Computed values

tetragonal CaAuCuGe2 [I-4m2], (100) face, film 6.3 angstroms in thickness by r2SCAN+SOC → electronic density of states near the Fermi level (within about 0.2 eV) 0.358 states/eV per atom
orthorhombic TiSnS3Se [Imm2], (110) face, film 10.1 angstroms in thickness by PBEsol → E_surf 0.4 J/m^2